[HSE06] K2ZrSe3 [C2/m]: calculated direct band gap = 2.34 eV
[r²SCAN+rVV10] LiCoO2 [Fd-3m]: total magnetic moment per atom = 0.00 Bohr magnetons per atom
[derived from harmonic phonons (r²SCAN+U, with PBEsol+U's Born charges)] tetragonal Li5Mn2O2F5 [I4/mmm]: CV/V (r2SCAN+U, harmonic, T = 298 K) = 3.75 MJ/(m³·K)
[r²SCAN, from the optical spectrum] AuGa [Pnma]: Drude plasma frequency = 6.31 eV
[HSE06] orthorhombic ZnGa3Sb3Te [Pmm2]: calculated direct band gap = 0.91 eV
[r²SCAN+rVV10] orthorhombic NaAg3Te4 [Pnma]: total magnetic moment per atom = 0.00 Bohr magnetons per atom
[r2SCAN] Ni2GaAl2Si [I-42d]: density ρ = 5.23 g/cc, formation energy ΔEcp relative to the most competing phases = 44 meV atom⁻¹, cohesive energy = 4.46 eV per atom, D(EF) = 0.37 per eV per atom
[r²SCAN, for the best-conducting or the mean polarisation] Li2Mg2In [R3m] (remark: above a zero of ε1 at 1.09 eV that is too damped to count): Epl of the lowest plasmon mode (best-conducting or average polarization) = 11.12 eV
[r2SCAN] monoclinic PdZr2SeS3 [Pm]: ΔEf = -1.47 eV per atom
[r2SCAN] Re2Pt [Pnma]: ΔEf = -0.17 eV per atom
[r²SCAN+rVV10] tetragonal BaBeS2 [I-4m2]: density ρ = 4.24 g/cc, formation energy ΔEcp relative to the most competing phases = 197 meV atom⁻¹, cohesive energy = 4.71 eV per atom
[r²SCAN+rVV10] orthorhombic KAgTe [Cmcm]: ΔEf = -0.65 eV per atom
[r2SCAN] NaMg4AlP4 [C2/m]: density ρ = 2.26 g/cc, cohesive energy = 3.25 eV per atom
[r²SCAN, of the electrons alone, at long wavelengths] monoclinic Al2TeS4 [C2/m]: birefringence δ = 0.837, refr. index = 2.526
[HSE06] WTeO6 [R-3]: total magnetic moment per atom = 0.00 Bohr magnetons per atom
[PBE] hexagonal ScRh6P4 [P-6m2]: total magnetic moment per atom = 0.00 Bohr magnetons per atom